{"compound": "S on N's site with added H near the interface of SiO2 on the polar faces of GaN", "system": "3.9 Å into the GaN from interface 1, the Ga face, (0001), of GaN against SiO2", "method": "HISS", "remark": "one site in one model; shallow levels aren't counted", "equilibrium charge state with EF = E_VBM of GaN [e]": 2, "q(EF = E_CBM), GaN [e]": 0.00}